Computed values

Ca₃SnO (101̄7) (R3̄m) by r²SCAN (remark: may be polar) => specific surface energy 1.06 J m⁻²